Task: estimate the r²SCAN ΔSCF on r²SCAN+rVV10 geometries result for a surface O atom (bonded to Zn and Ga, and to C of the adsorbate; 0.5 Å below the adsorbate-free surface's top heavy atom) beside intact adsorbed C2H4 on amorphous InGaZnO4 surface with OH at an areal density of 6.9 nm⁻² (coverage 0.86 × 10¹⁴ cm⁻²) (remark: its lab check passed, but had no case like this; one small patch, and a learned potential made the glass; the surface is metastable, as it has a lower form; a bond of the surface opens).
Answer: O 1s core-level binding energy (CLBE, from the surface's pre-adsorption vacuum level, aligned to one measured peak) 536.28 eV, O 1s chemical shift referenced to the substrate's own O 1s line 1.73 eV, initial-state O 1s chemical shift referenced to the substrate signal 0.81 eV and core-hole screening contribution to the O 1s BE shift relative to the substrate signal 0.92 eV

Task: estimate the r²SCAN ΔSCF on r²SCAN+rVV10 geometries result for an N atom (in a molecule with no bond to the surface; bonded to 2 C and Si; accepting an H bond from O; one of 2 alike) of intact adsorbed SiH2(NEt2)2 on α-cristobalite SiO2(101) with 4.9 single silanols per nm² (coverage 0.61 per nm²) (remark: not checked against measurements).
Answer: core-level N 1s binding-energy shift (relative to N bonded to 2 C and Si in gaseous SiH2(NEt2)2) 0.69 eV, initial-state part of the N 1s shift (relative to N bonded to 2 C and Si in gaseous SiH2(NEt2)2) 1.42 eV and final-state (screening) part of the N 1s shift (relative to N bonded to 2 C and Si in gaseous SiH2(NEt2)2) -0.73 eV

Q: What does rev-vdW-DF2 give for Mo(CH3NCH2)(N(CH3)2) adsorbed on the Mo (110) facet?
A: The net atoms-in-molecules (AIM) charge of the adsorbate is -0.91 e, the ΔΦ_ads at an area of 1.12 nm² per adsorbate is -1.11 eV and the ω_max of the adsorbate (harmonic) is 2999 cm^-1.

Q: What does HSE06 on r²SCAN+rVV10 geometries give for polar Pca2₁ ZrO2 containing Sr on 3.12% of cation sites together with compensating O-site vacancies on 1.56% of O sites ((111) film under 0% biaxial strain, one quasirandom Zr31SrO63 supercell, lowest of the unconstrained polarization-reversal paths found, 32 f.u. reversed)?
A: The computed E_g (at the transition state) is 5.41 eV.

Q: What does optB88-vdW//r²SCAN+rVV10 give for the reaction HfCl4 → HfCl3* + Cl* on pristine amorphous Al2O3 (1.11 nm² supercell) (remark: r2SCAN+rVV10 missed its lab check on barriers; one patch of a glass that a learned potential made)?
A: The barrier height measured from the adsorbed state is 0.45 eV and the apparent barrier (transition state vs. separated reactants) is -2.43 eV.

Q: What does r²SCAN+rVV10 give for an unsupported (001) nanosheet comprising 3 cationic layers of t-ZrO2 (P42/nmc) (indices in the a, b, c = 3.6, 3.6, 5.2 Å setting, adsorbate-free) (remark: not checked against measurements; the k-mesh can miss a band edge)?
A: The energy from the valence band maximum to the vacuum level (average of both surfaces) is 7.60 eV, the electron affinity averaged over both surfaces is 3.61 eV and the computed E_g (counting any surface states) is 3.99 eV.

Q: What does ωB97M-V/SMD//B3LYP-D4 with no outer waters give for HfCl(OH)(H2O)6²⁺ (aq) (triangular dodecahedron, spin multiplicity 1)?
A: The Hf partial atomic charge (IAO) is 1.66 e, the Cl ligand charge (IAO) is -0.51 e, the mean IAO partial charge on the H₂O ligands is 0.21 e, the intrinsic atomic orbital (IAO) charge of the hydroxo ligand is -0.42 e and the charge of the most positive hydrogen atom in the intrinsic atomic orbital basis is 0.448 e.

Task: estimate the ωB97M-V//r²SCAN+rVV10 result for the GeCl4 adsorption complex on Si0.5Ge0.5(100)-(2x1) at an hydrogen coverage of one atom per dimer atom (coverage 0.82 per nm², reacted: split into GeCl3 (on Ge) and Cl (on Si), 1 Ge-Cl bond opened) (remark: not checked against measurements; one random arrangement of the alloy; other products may be lower).
Answer: reactive adsorption energy from the gas (negative if exothermic) -1.09 eV

Q: What does r²SCAN-D4//ωB97X-D3(BJ) give for the gas-phase EI fragmentation pathway HfCl(NH2) + e⁻ → [HfCl]⁺ + NH2 + 2e⁻ (remark: not checked against measurements; the spin-orbit correction may lower a closed shell slightly too much)?
A: The minimum energy thermochemically required for the reaction at 0 K is 11.37 eV.

Task: estimate the scalar-relativistic Hartree-Fock result for an isolated system of one neutral yttrium atom and one neutral lutetium atom (b = 0 trajectory on the lowest electronic state found, as a function of relative translational energy) (remark: not checked against measurements).
Answer: minimum approach distance at an energy of 1000 eV 0.690 Å and minimum approach distance at an energy of 3000 eV 0.511 Å

Q: What does RPBE ΔSCF on r²SCAN+rVV10 geometries give for a Cl atom (bonded to Hf) of intact adsorbed HfCl4 on bare (001) surface of C54-TiSi2 (coverage 0.64 × 10¹⁴ cm⁻²) (remark: not checked against measurements; the thin slab distorts; the surface is metastable, as it has a lower form; partly dissociated, with a bond stretched by over 18%)?
A: The Cl 2p3/2 core-level shift (CLS) from Cl bound to Hf in gas-phase HfCl4 after conversion to the vacuum scale by adding the adsorbate-free surface's work function is -3.91 eV.

Q: What does PBEsol ΔSCF on r²SCAN+rVV10 geometries give for a surface Si atom (bonded to 3 Co and 2 Si, and to In of the adsorbate; level with the adsorbate-free surface's top heavy atom; one of 2 alike) beside reacted InCl3 (split into Cl2In (on Co and Si) and Cl (on Co and Si)) on uncovered (111) face of CoSi2 with a terminal silicon–cobalt–silicon trilayer (coverage 0.91 × 10¹⁴ cm⁻²) (remark: its lab check passed, but had no case like this; other products may be lower)?
A: The Si 2p3/2 core-level binding energy relative to E_F (calibrated against one experimental peak) is 99.05 eV and the Si 2p3/2 chemical shift referenced to the substrate's own Si 2p3/2 line is -0.53 eV.

Q: What does scalar-relativistic r²SCAN give for an isolated pair of neutral V and Xe atoms (lowest electronic state found, the interaction energy over the bare nuclei's repulsion) (remark: not checked against measurements; r2SCAN's free V atom has a configuration that isn't the lowest in CCSD(T))?
A: The Coulomb screening function at an internuclear distance of 2.8 Å is 7.94e-06 and the Coulomb screening function at an internuclear distance of 3 Å is -3.14e-06.

Task: estimate the r²SCAN result for F at the O position in sinoite (disilicon dinitride oxide) (charge -1, atom: F with 1 Si at 1.77 Å, part of the defect).
Answer: ground-state partial charge on fluorine from Bader analysis -0.89 e

Task: estimate the PBEsol+SOC + Landauer transport result for the (20-23)[1-210] symmetric tilt GB in hcp Os (remark: the same calculation in r2SCAN missed its lab check).
Answer: RA 0.798 fΩ m², average reflection probability R 52.0 % and areal Landauer conductance 0.6517 ×10¹⁵ S/m²

Q: What does r²SCAN+rVV10 give for the reaction SiH4(g) → SiH3* + H* (dissociative adsorption) at the two atoms of one dimer (bare Si and bare Si) on clean Si(001)-(2×1) modelled with a four-dimer supercell (1.18 nm² surface cell) (remark: not checked against measurements)?
A: The adsorption energy before reaction, E(adsorbed) − E(separated) is -0.40 eV and the product energy referenced to the separated reactants is -2.23 eV.

Q: What does PBEsol on r²SCAN+rVV10 geometries give for Ruddlesden-Popper Ca2TiO4 ((001) film at +2% biaxial strain, space group P42/ncm, the ideal Ruddlesden-Popper cell's axes a ≤ b) (remark: not checked against measurements)?
A: The mean Born effective charge Z*_aa of Ca is 2.32 e, the mean Born charge of calcium in the b direction is 2.32 e, the mean Born effective charge Z*_cc of Ca is 2.63 e, the mean Born effective charge Z*_aa of Ti is 6.78 e, the mean Born charge of titanium in the b direction is 6.78 e and the mean Born effective charge Z*_cc of Ti is 5.27 e.

Task: estimate the GGA-PBEsol result for Mg at the Rh position in cubic rhodium aluminide (space group Pm-3m) (remark: not checked against measurements).
Answer: relative formation energy of Mg (most stable site = 0) under extreme Rh-rich conditions, at which a native defect forms at no energy cost 4.33 eV, relative formation energy of Mg (most stable site = 0) under extreme Al-rich conditions, at which a native defect forms at no energy cost 0.66 eV and formation energy above that of the most favorable Mg site, for chemical potentials at the middle of their allowed range 2.49 eV

Task: estimate the transition-state theory on HSE06-D3(BJ)//r²SCAN+rVV10 result for the reaction H* + H* → H2(g) (recombinative desorption) at neighbouring atoms of two dimers in one row (Si-H and Si-H) on H-passivated Si(001)-(2×1) with one C atom immediately below the reaction site (2.36 nm² surface cell) (remark: r2SCAN+rVV10 missed its lab check on barriers).
Answer: log10 k (k in s⁻¹) at 400 °C -6.2, log10 k (k in s⁻¹) at 600 °C -1.6, log10 k (k in s⁻¹) at 800 °C 1.2 and log10 k (k in s⁻¹) at 1000 °C 3.2

Q: What does ωB97M-V//ωB97X-D3(BJ) give for the dissociation of an isolated SiCl(NCO) molecule into Si(NCO) and Cl⁻ upon capture of a free electron (remark: not checked against measurements)?
A: The minimum energy thermochemically required for the reaction at 0 K is 0.94 eV.

Task: estimate the HSE06 ΔSCF on r²SCAN+rVV10 geometries result for a C atom (bonded to 3 H and C) of intact adsorbed EtOH on surface-hydroxylated m-HfO2(-111) (2.3 OH_t and 2.3 OH_br per nm²) (coverage 0.76 × 10¹⁴ cm⁻²) (remark: not checked against measurements).
Answer: core-level C 1s binding-energy shift (relative to C bonded to 3 H and C in gaseous EtOH) -0.36 eV

Task: estimate the r²SCAN+rVV10 result for polar orthorhombic (Pca21) Hf0.5Zr0.5O2 with La on 6.25% of the cation sites, Ga on 6.25% of the cation sites and compensating vacancies on 3.12% of the O sites (stress-free, one quasi-random Hf14Zr14La2Ga2O62 cell).
Answer: Bader charge of La (average) 2.14 e, Bader charge of Hf (average) 2.72 e, Bader charge of Zr (average) 2.68 e, Bader charge of Ga (average) 1.99 e and Bader charge of O (average) -1.35 e

Q: What does scalar-relativistic LDA give for an isolated system of one neutral fluorine atom and one neutral silicon atom (lowest state found, E(AB) − E(A) − E(B)) (remark: not checked against measurements)?
A: The energy relative to the separated atoms at R = 0.1 Å is 9471.8 eV, the energy relative to the separated atoms at R = 0.125 Å is 6649.5 eV, the energy relative to the separated atoms at R = 0.15 Å is 4916.2 eV, the energy relative to the separated atoms at R = 0.2 Å is 2953.6 eV, the energy relative to the separated atoms at R = 0.25 Å is 1887.4 eV and the energy relative to the separated atoms at R = 0.3 Å is 1249.3 eV.

Q: What does r²SCAN-D4//ωB97X-D3(BJ) give for gaseous SiF4(thf) (name: tetrafluoro(tetrahydrofuran)silicon) (remark: not checked against measurements; the ion is at best metastable; a dipole-bound anion wouldn't show in this basis)?
A: The AEA (anion consists of loosely bound fragments) is -0.13 eV.